Calculated properties

Crystal; Theory; Remark; Closest Ru separation at the diffusion saddle point (lowest-barrier hop) [Å]; Height above the topmost atom of the clean surface at the saddle point of the lowest-barrier hop [Å]; Bader charge at the transition state for the most favourable hop [e]; Magnitude of the adatom's Hirshfeld magnetic moment (spin only) at the easiest hop's transition state [μB]
isolated Mo adatom on Ru(0001) covered with 0.25 ML of Cl; r2SCAN+rVV10; "it has partly or wholly broken a bond of the surface; probably depends on the cell's size; the slab's magnetism may be an artefact; the added element's arrangement is assumed"; 2.23; -0.12; 1.00; 0.00
a single Mo adatom on two layers of pseudomorphic Ru on Rh(111); GGA-PBEsol; the added element's arrangement is assumed; 2.27; 1.74; 0.46; 0.00